Computed values

[DFT-PBE] RbSm2CuSe4 in Cmcm: E_form = -1.51 eV atom⁻¹